We ran MS-B86bl on neutral O(i) in epsilon carbide (Fe3C) (24 atoms/cell) and found that its DOS within ~0.4 eV of E_F is 0.663 states/eV per atom, its spin polarization around the Fermi energy is -31.38 %, its cell spin magnetic moment is 40.09 μ_B and its maximum spin magnetic moment on a single atom is 2.394 μ_B.